First-principles data

We ran HSE on a Sc_Si center in Si (in its lowest form at each charge) (remark: a charge isn't stable at this strain) and found that its charge transition level ε(+1/0) relative to the VBM at +2% biaxial strain in the (001) plane, most favorable defect orientation is -0.058 eV.